DFT results

When a neutral hydrogen interstitial (H_{i}) in UPd5Al2 in Fmmm, orthorhombic (32-atom supercell, referenced to the pure elements) is calculated with DFT (PBEsol), the formation energy is 0.39 eV.
When a substitutional chlorine impurity at the selenium site (Cl_{Se}) in ordered CdS0.25Se0.25Te0.5 in I-42m, tetragonal (1 out of 4) is calculated with DFT (r2SCAN), the lattice constant a is 6.352 Å, the lattice constant c is 12.44 Å, the mean distance from the doped site to its 4 nearest neighbours is 2.851 Å and the change in volume per atom is 1.151 %.